DFT results

Li7Mg5Ni4Ag2 [Cm], -1% biaxial strain in the (001) plane by PET-OMAD-S (machine-learned potential) → cell volume per atom 14.6 Å3/atom
Cd2Sn2HgTe5 [P-1] by vdW-DF2 → DOS within ~0.4 eV of EF 0.287 states/eV per atom
Zn₃SeTe₂ [C222], +1.5% biaxial strain in the (001) plane, other dimensions held by GGA-PBEsol (remark: doubtful) → hole conductivity effective mass (directional harmonic mean) 0.335 mₑ
Ru₃Ag₂Co₂ [Cm] by HSE (remark: doubtful: it relaxed to a cell whose proportions differ from the given one's by over 8%) → DOS within ~0.2 eV of EF 0.426 states/eV per atom, spin polarisation near the Fermi level -35.57 %, maximum site-projected spin moment 2.261 μ_B